Computed values

| crystal | space group | case | functional | remark | surface energy σ [J m⁻²] | lab value |
|---|---|---|---|---|---|---|
| cotunnite-type calcium difluoride (010) | - | film 7.1 angstroms in thickness | DFT (PBEsol) | - | 0.6 | CaF2 (Fm-3m): surface energy 0.45 J/m² (experimental) |
| Al3P2As (010) | Imm2, No. 44 | film 17.6 angstroms in thickness | PW91 | doubtful: it includes the strain energy of another functional's geometry | 0.9 | - |
| stage-1 LiC6 (10-10) | - | film 11.2 angstroms in thickness | DFT (r2SCAN) | doubtful: it includes the strain energy of another functional's geometry | 4.0 | - |
| titanium (110) | Fm-3m, No. 225 | film 10.0 angstroms in thickness | WC | - | 2.2 | Ti (phase not stated): mean surface energy 1.7 J/m² (high temperature, printed temperature unit doubtful) |